Relaxed structures from a DFT study of Mn on Ga's site at the Ga core of the perfect 60° dislocation in GaAs (F-43m)

They can include metastable forms and reference structures, such as a clean host or a free molecule. Learned potentials proposed many of the starting structures, and made any amorphous part.

The defect in the dipole's cell (As288Ga287Mn, net moment 4 μB), relaxed in r2SCAN:
576
Lattice="18.9511 -19.7375 -0.8986 22.6495 19.7375 0.508 0 0 16.0337" pbc="T T T"
As 24.829 -0.432 -0.226
As 23.018 -3.708 0.012
Ga 18.34 -2.876 -0.002
Ga 25.324 -2.872 0.015
Ga 23.181 -6.173 0.141
As 16.104 -3.748 0.085
As 20.639 -16.859 0.206
Ga 23.021 -16.025 0.204
As 23.187 -13.559 0.234
As 25.606 -10.277 0.23
Ga 20.926 -9.453 0.221
As 20.874 -6.992 0.162
As 27.957 -6.924 0.206
Ga 16.273 -6.187 0.222
As 30.336 -3.439 0.188
Ga 16.096 -16.033 0.263
As 16.267 -13.58 0.323
Ga 25.553 -12.767 0.25
Ga 18.574 -12.741 0.262
As 18.622 -10.285 0.265
Ga 27.953 -9.443 0.27
Ga 30.299 -5.995 0.271
Ga 14.078 -9.465 0.383
As 14.018 -7.045 0.389
Ga 11.646 -3.014 0.416
As 11.139 -0.639 0.384
As 11.796 -10.261 0.51
Ga 32.874 -2.734 0.49
Ga 9.476 -6.365 0.622
As 7.163 -7.046 0.727
As 9.472 -3.983 0.745
As 40.424 -0.436 0.657
As 33.481 -0.307 0.727
Ga 35.893 0.452 0.688
As 36.423 2.878 0.82
Ga 5.17 -2.854 0.876
Mn 32.199 3.949 0.93
Ga 1.195 0.442 1.044
Ga 34.432 7.076 0.952
As 5.708 -0.438 1.071
Ga 8.134 0.332 1.066
As 8.822 2.744 1.137
As 32.146 6.353 1.105
As 29.964 3.092 1.244
Ga 29.821 10.284 1.169
Ga 11.359 3.45 1.265
As 11.316 6.001 1.25
Ga 13.652 6.922 1.328
Ga 27.573 7.076 1.257
As 13.658 9.443 1.276
As 27.528 9.497 1.265
Ga 16.003 10.269 1.35
Ga 25.332 13.59 1.343
Ga 25.461 3.744 1.431
As 18.409 6.152 1.411
As 25.323 6.189 1.365
Ga 20.715 6.983 1.409
As 20.672 9.444 1.379
Ga 22.976 10.282 1.356
As 23.028 12.739 1.381
As 16.064 12.757 1.353
Ga 18.424 13.557 1.396
As 25.503 16.042 1.419
As 14.448 -0.541 1.544
As 16.257 2.836 1.464
As 23.224 2.86 1.513
Ga 18.56 3.687 1.496
As 18.62 16.021 1.452
Ga 20.995 16.865 1.462
Ga 16.678 0.387 1.668
Ga 23.624 0.42 1.736
As 21.368 -0.44 1.752
As 28.247 -0.388 1.778
As 19.522 -3.716 2.024
Ga 21.797 -2.882 1.987
As 26.599 -3.669 2.065
Ga 14.935 -2.926 2.071
Ga 28.944 -2.792 2.123
Ga 30.237 0.855 2.105
As 17.184 -16.883 2.248
Ga 19.526 -16.022 2.216
Ga 22.036 -12.735 2.238
As 22.09 -10.27 2.227
Ga 24.421 -9.458 2.224
As 17.422 -7.012 2.226
As 24.385 -6.983 2.161
Ga 19.7 -6.171 2.159
Ga 26.712 -6.147 2.187
As 19.704 -13.564 2.258
Ga 15.173 -12.726 2.34
As 29.118 -10.32 2.294
Ga 17.483 -9.459 2.274
As 31.476 -6.889 2.307
As 15.198 -10.291 2.373
Ga 12.873 -6.258 2.412
As 12.751 -3.846 2.4
Ga 10.64 -9.512 2.539
Ga 33.854 -6.125 2.451
As 34.015 -3.639 2.497
As 10.616 -7.114 2.6
Ga 36.451 -2.862 2.562
As 36.966 -0.43 2.673
Ga 39.347 0.42 2.669
Ga 6.075 -6.204 2.756
Ga 8.461 -3.092 2.791
Ga 32.544 0.714 2.793
Ga 35.371 3.815 2.814
As 6.159 -3.773 2.854
As 35.524 6.229 2.935
As 2.269 -0.415 3.042
As 33.052 3.104 3.013
As 9.049 -0.725 3.093
Ga 4.648 0.437 3.073
As 5.202 2.864 3.104
Ga 7.653 3.62 3.136
Ga 31.006 7.14 3.093
Ga 28.762 3.913 3.205
As 7.759 6.112 3.16
As 28.728 6.321 3.246
Ga 10.139 6.888 3.233
As 30.963 9.538 3.161
As 12.671 2.706 3.308
Ga 12.488 10.317 3.259
Ga 26.398 10.308 3.284
As 26.427 12.744 3.33
Ga 13.148 0.235 3.426
As 26.601 2.912 3.445
Ga 14.991 3.636 3.425
As 14.881 6.122 3.356
As 21.888 6.16 3.419
Ga 17.209 6.965 3.401
Ga 24.166 7.008 3.371
As 17.182 9.442 3.363
As 24.116 9.457 3.353
Ga 19.51 10.263 3.383
As 19.572 12.729 3.397
Ga 21.902 13.564 3.395
Ga 24.432 16.89 3.438
As 19.773 2.858 3.525
Ga 22.047 3.704 3.501
As 22.097 16.023 3.456
As 17.902 -0.445 3.72
Ga 20.162 0.41 3.715
Ga 27.039 0.492 3.734
As 24.82 -0.437 3.787
As 23.015 -3.711 4.022
Ga 18.338 -2.879 4.006
Ga 25.321 -2.875 4.025
Ga 23.18 -6.175 4.15
As 16.102 -3.752 4.093
As 20.638 -16.86 4.21
Ga 16.085 -16.029 4.249
Ga 23.021 -16.025 4.211
As 23.187 -13.559 4.241
As 25.606 -10.277 4.238
Ga 20.926 -9.454 4.229
As 20.873 -6.993 4.171
As 27.957 -6.924 4.215
Ga 16.269 -6.193 4.231
As 30.337 -3.44 4.198
As 16.267 -13.579 4.329
Ga 25.553 -12.767 4.258
Ga 18.575 -12.741 4.269
As 18.621 -10.285 4.273
Ga 27.953 -9.443 4.279
Ga 30.3 -5.996 4.281
Ga 14.069 -9.476 4.393
As 14.013 -7.054 4.398
Ga 11.645 -3.014 4.426
As 11.139 -0.639 4.393
As 11.784 -10.281 4.521
Ga 32.879 -2.746 4.495
Ga 9.475 -6.363 4.631
As 7.16 -7.038 4.741
As 40.425 -0.436 4.664
As 33.514 -0.326 4.739
Ga 35.913 0.445 4.688
As 9.471 -3.982 4.754
As 36.402 2.88 4.802
Ga 5.17 -2.855 4.884
Ga 34.438 7.051 4.971
As 5.709 -0.439 5.079
Ga 8.135 0.332 5.075
Ga 1.196 0.441 5.051
As 8.823 2.744 5.145
Ga 32.105 3.994 5.07
As 32.123 6.379 5.086
As 29.877 3.128 5.206
Ga 29.812 10.295 5.184
Ga 11.36 3.45 5.273
As 11.317 6.001 5.259
Ga 13.653 6.921 5.336
Ga 27.564 7.082 5.262
As 13.658 9.443 5.284
As 27.523 9.502 5.276
Ga 25.446 3.745 5.44
As 18.409 6.151 5.419
As 25.317 6.19 5.373
Ga 20.715 6.982 5.418
As 20.672 9.443 5.388
Ga 16.004 10.269 5.357
Ga 22.976 10.281 5.364
As 23.029 12.738 5.39
As 16.065 12.757 5.359
Ga 18.425 13.556 5.404
Ga 25.333 13.59 5.351
As 25.503 16.041 5.427
As 16.257 2.834 5.473
As 23.212 2.859 5.524
Ga 18.56 3.685 5.504
As 18.622 16.021 5.46
Ga 20.997 16.864 5.47
As 14.448 -0.542 5.553
Ga 16.677 0.386 5.677
Ga 23.619 0.419 5.748
As 21.364 -0.442 5.762
As 28.274 -0.36 5.788
As 19.52 -3.717 6.033
Ga 21.796 -2.883 5.996
As 26.605 -3.66 6.073
Ga 14.934 -2.928 6.08
Ga 28.949 -2.774 6.13
Ga 30.266 0.906 6.071
As 17.175 -16.879 6.242
Ga 19.521 -16.021 6.216
Ga 22.037 -12.735 6.246
As 22.092 -10.269 6.236
Ga 24.422 -9.455 6.232
As 17.421 -7.013 6.235
As 24.389 -6.979 6.17
Ga 19.699 -6.172 6.167
Ga 26.716 -6.14 6.195
As 19.705 -13.564 6.265
As 29.119 -10.321 6.302
Ga 17.483 -9.459 6.283
As 31.476 -6.891 6.315
Ga 15.179 -12.727 6.351
As 15.198 -10.293 6.382
Ga 12.872 -6.261 6.42
As 12.751 -3.848 6.408
Ga 10.639 -9.515 6.549
Ga 33.855 -6.128 6.459
As 34.016 -3.642 6.506
As 10.614 -7.117 6.608
Ga 36.452 -2.861 6.568
As 36.972 -0.428 6.682
Ga 39.351 0.421 6.677
Ga 6.073 -6.2 6.769
Ga 8.46 -3.091 6.801
Ga 32.569 0.72 6.78
As 6.157 -3.77 6.866
Ga 35.452 3.795 6.855
As 35.536 6.216 6.95
As 2.271 -0.415 7.05
As 33.167 3.077 7.001
As 9.049 -0.724 7.103
Ga 4.649 0.437 7.081
As 5.203 2.864 7.11
Ga 7.653 3.62 7.143
Ga 30.992 7.13 7.115
Ga 28.743 3.919 7.22
As 7.759 6.112 7.168
Ga 10.139 6.888 7.242
As 30.963 9.529 7.165
As 12.671 2.706 7.317
As 28.714 6.324 7.256
Ga 12.488 10.316 7.267
Ga 26.394 10.31 7.295
As 26.425 12.746 7.341
Ga 13.148 0.235 7.435
Ga 14.993 3.636 7.434
As 14.882 6.121 7.365
As 21.886 6.16 7.429
Ga 17.211 6.964 7.41
Ga 24.164 7.009 7.381
As 17.183 9.44 7.37
As 24.114 9.457 7.363
Ga 19.512 10.262 7.391
As 19.573 12.728 7.405
Ga 21.902 13.563 7.403
Ga 24.433 16.889 7.447
As 19.77 2.857 7.536
As 26.589 2.914 7.454
Ga 22.042 3.704 7.513
As 22.098 16.022 7.465
As 17.9 -0.446 7.73
Ga 20.16 0.41 7.725
Ga 27.045 0.498 7.742
As 24.825 -0.435 7.793
As 23.017 -3.71 8.03
Ga 18.337 -2.88 8.015
Ga 25.322 -2.872 8.033
As 16.101 -3.753 8.102
As 20.637 -16.858 8.212
Ga 23.02 -16.025 8.216
As 23.187 -13.558 8.249
As 25.607 -10.276 8.246
Ga 20.927 -9.453 8.238
As 20.875 -6.992 8.179
As 27.958 -6.923 8.223
Ga 16.269 -6.193 8.239
Ga 23.181 -6.173 8.158
As 30.337 -3.439 8.204
Ga 16.123 -16.033 8.272
As 16.275 -13.58 8.339
Ga 25.552 -12.767 8.266
Ga 18.579 -12.74 8.279
As 18.623 -10.284 8.281
Ga 27.953 -9.442 8.287
Ga 30.3 -5.996 8.288
Ga 14.069 -9.478 8.402
As 14.013 -7.056 8.406
Ga 11.645 -3.015 8.434
As 11.138 -0.64 8.402
As 11.785 -10.285 8.529
Ga 32.878 -2.746 8.503
Ga 9.475 -6.365 8.64
As 7.162 -7.044 8.748
As 40.429 -0.435 8.671
As 33.505 -0.326 8.739
Ga 35.915 0.443 8.699
As 9.471 -3.983 8.762
As 36.463 2.867 8.832
Ga 5.168 -2.853 8.895
Ga 32.132 3.975 9.021
Ga 34.444 7.046 8.979
As 5.707 -0.437 9.089
Ga 8.133 0.332 9.084
Ga 1.198 0.443 9.059
As 32.131 6.362 9.089
As 8.821 2.745 9.154
As 29.898 3.119 9.191
Ga 29.814 10.287 9.192
Ga 11.359 3.45 9.282
As 11.316 6.001 9.267
Ga 13.653 6.921 9.345
Ga 27.562 7.085 9.276
As 13.658 9.442 9.292
As 27.522 9.503 9.286
As 18.41 6.152 9.43
As 25.316 6.19 9.384
Ga 20.717 6.982 9.429
As 20.672 9.444 9.398
Ga 16.004 10.266 9.365
Ga 22.976 10.281 9.376
As 23.028 12.738 9.4
As 16.066 12.753 9.366
Ga 18.425 13.555 9.41
Ga 25.332 13.59 9.362
As 25.502 16.042 9.438
As 16.259 2.835 9.484
As 23.212 2.859 9.535
Ga 18.563 3.686 9.517
Ga 25.444 3.745 9.453
As 18.622 16.021 9.466
Ga 20.997 16.865 9.477
As 14.448 -0.542 9.561
Ga 16.677 0.386 9.686
As 21.366 -0.441 9.77
As 28.276 -0.359 9.796
Ga 23.622 0.42 9.755
As 19.521 -3.716 10.041
Ga 21.796 -2.882 10.004
As 26.606 -3.659 10.08
Ga 14.934 -2.927 10.088
Ga 28.951 -2.774 10.138
Ga 30.271 0.904 10.085
Ga 19.54 -16.021 10.229
As 22.093 -10.268 10.244
Ga 24.423 -9.454 10.241
As 17.422 -7.012 10.243
As 24.39 -6.978 10.178
Ga 19.7 -6.171 10.175
Ga 26.716 -6.139 10.203
As 17.208 -16.883 10.259
As 19.709 -13.563 10.275
Ga 22.039 -12.733 10.255
As 29.118 -10.321 10.31
Ga 17.484 -9.458 10.291
As 31.476 -6.891 10.323
Ga 15.182 -12.727 10.358
As 15.2 -10.293 10.39
Ga 12.872 -6.261 10.429
As 12.751 -3.848 10.416
Ga 33.856 -6.133 10.464
As 34.019 -3.652 10.508
Ga 10.642 -9.517 10.558
As 10.615 -7.119 10.615
Ga 36.453 -2.866 10.577
As 36.976 -0.435 10.688
Ga 39.356 0.421 10.684
Ga 6.074 -6.203 10.776
Ga 8.46 -3.091 10.808
Ga 32.578 0.719 10.787
As 6.158 -3.772 10.873
Ga 35.471 3.79 10.859
As 33.185 3.074 10.963
As 35.541 6.213 10.957
As 9.049 -0.724 11.11
As 2.267 -0.412 11.06
Ga 4.646 0.439 11.091
As 5.198 2.866 11.12
Ga 31.002 7.118 11.123
Ga 7.65 3.62 11.152
Ga 28.765 3.913 11.216
As 7.758 6.112 11.177
Ga 10.139 6.888 11.25
As 30.968 9.52 11.171
As 12.67 2.706 11.325
As 28.722 6.319 11.261
Ga 12.487 10.316 11.275
Ga 26.397 10.308 11.309
Ga 13.148 0.235 11.443
Ga 14.991 3.636 11.443
As 14.881 6.122 11.373
As 21.89 6.16 11.44
Ga 17.209 6.965 11.419
Ga 24.169 7.008 11.394
As 17.181 9.443 11.381
As 24.116 9.457 11.374
Ga 19.51 10.264 11.401
As 19.571 12.731 11.415
As 26.426 12.744 11.351
Ga 21.9 13.566 11.413
As 19.779 2.859 11.549
As 26.605 2.914 11.46
Ga 22.055 3.705 11.53
As 22.095 16.025 11.475
Ga 24.431 16.892 11.456
As 17.903 -0.444 11.738
Ga 20.163 0.411 11.733
Ga 27.047 0.496 11.749
As 24.826 -0.434 11.801
As 23.018 -3.709 12.038
Ga 18.338 -2.878 12.023
Ga 25.323 -2.871 12.041
As 16.102 -3.752 12.11
As 20.638 -16.858 12.232
Ga 23.02 -16.025 12.23
Ga 20.928 -9.452 12.246
As 20.875 -6.991 12.187
As 27.958 -6.923 12.231
Ga 16.27 -6.192 12.247
Ga 23.182 -6.172 12.166
As 30.338 -3.441 12.212
Ga 16.136 -16.032 12.276
As 16.276 -13.579 12.348
As 23.187 -13.558 12.259
Ga 25.552 -12.767 12.276
Ga 18.579 -12.739 12.288
As 18.625 -10.283 12.29
As 25.606 -10.276 12.255
Ga 27.953 -9.442 12.296
Ga 30.3 -5.996 12.296
Ga 14.07 -9.477 12.41
As 14.014 -7.055 12.415
Ga 11.645 -3.014 12.441
As 11.138 -0.639 12.409
As 11.787 -10.285 12.537
Ga 32.881 -2.758 12.501
Ga 9.476 -6.363 12.646
As 33.519 -0.351 12.728
As 40.421 -0.433 12.686
Ga 35.921 0.441 12.702
As 7.164 -7.046 12.755
As 9.471 -3.982 12.769
As 36.484 2.863 12.831
Ga 5.169 -2.853 12.902
Ga 32.163 3.957 12.989
Ga 34.446 7.046 12.985
As 5.707 -0.437 13.097
Ga 8.133 0.332 13.092
Ga 1.194 0.444 13.071
As 32.138 6.348 13.1
As 8.82 2.745 13.162
As 29.92 3.116 13.192
Ga 29.82 10.283 13.198
Ga 11.358 3.45 13.29
As 11.316 6.001 13.275
Ga 27.579 7.074 13.291
As 13.658 9.443 13.301
As 27.529 9.495 13.296
As 18.409 6.152 13.438
As 25.328 6.189 13.395
Ga 13.652 6.922 13.353
Ga 20.715 6.983 13.437
As 20.671 9.445 13.406
Ga 16.003 10.27 13.375
Ga 22.976 10.282 13.383
As 23.028 12.739 13.408
As 16.063 12.758 13.378
Ga 18.423 13.558 13.422
Ga 25.332 13.591 13.369
As 25.502 16.043 13.445
As 16.258 2.836 13.491
Ga 18.56 3.687 13.523
Ga 25.482 3.746 13.471
As 18.618 16.023 13.48
Ga 20.993 16.866 13.489
As 14.449 -0.541 13.569
As 23.24 2.863 13.552
Ga 16.678 0.387 13.694
As 21.369 -0.438 13.778
As 28.279 -0.359 13.801
Ga 23.626 0.421 13.763
As 19.523 -3.714 14.049
Ga 21.798 -2.88 14.012
As 26.606 -3.659 14.088
Ga 14.935 -2.926 14.096
Ga 28.951 -2.773 14.145
Ga 30.286 0.892 14.071
Ga 19.527 -16.022 14.246
Ga 24.423 -9.455 14.249
As 24.389 -6.978 14.186
Ga 19.7 -6.17 14.183
Ga 26.716 -6.139 14.212
As 17.187 -16.88 14.281
As 19.706 -13.564 14.285
Ga 22.037 -12.734 14.264
As 22.092 -10.268 14.253
As 29.118 -10.32 14.319
Ga 17.484 -9.458 14.299
As 17.423 -7.011 14.251
As 31.476 -6.89 14.332
Ga 15.173 -12.728 14.366
As 15.201 -10.292 14.398
Ga 12.874 -6.258 14.436
As 12.752 -3.846 14.424
Ga 33.853 -6.124 14.479
As 34.011 -3.639 14.526
Ga 10.643 -9.509 14.564
As 10.616 -7.112 14.622
Ga 36.447 -2.86 14.59
As 36.959 -0.427 14.709
Ga 39.344 0.424 14.699
Ga 6.075 -6.204 14.782
Ga 8.461 -3.092 14.816
Ga 32.596 0.71 14.756
Ga 35.462 3.785 14.837
As 6.158 -3.773 14.88
As 33.189 3.046 14.934
As 35.534 6.211 14.968
As 9.049 -0.725 15.118
As 2.268 -0.413 15.068
Ga 4.647 0.438 15.099
As 5.201 2.865 15.13
Ga 31.032 7.115 15.147
Ga 7.651 3.62 15.161
As 7.759 6.112 15.186
As 30.974 9.52 15.177
As 12.67 2.706 15.333
Ga 28.844 3.908 15.252
As 28.746 6.314 15.278
Ga 10.139 6.888 15.259
Ga 12.487 10.317 15.284
Ga 26.398 10.308 15.313
As 14.881 6.122 15.382
As 21.889 6.161 15.446
Ga 17.209 6.966 15.427
Ga 24.168 7.008 15.399
As 17.181 9.443 15.389
As 24.117 9.457 15.379
Ga 19.51 10.264 15.409
As 19.572 12.73 15.423
As 26.427 12.744 15.356
Ga 21.901 13.565 15.421
Ga 13.148 0.236 15.451
As 26.658 2.921 15.487
Ga 14.991 3.636 15.45
Ga 22.049 3.705 15.53
As 22.096 16.024 15.482
Ga 24.431 16.891 15.464
As 19.775 2.859 15.552
As 17.903 -0.443 15.746
Ga 20.163 0.412 15.741
Ga 27.051 0.495 15.754
